- otherwise H-passivated diamond(001)-2×1, reaction PH3(g) → PH2* + H* (dissociative adsorption) at the two atoms of one dimer (bare C and bare C), lateral cell area of 1.01 nm²: r2SCAN+rVV10 P–C distance for the bond formed in the reaction, in the product 1.88 Å, H–C distance for the bond formed in the reaction, in the product 1.09 Å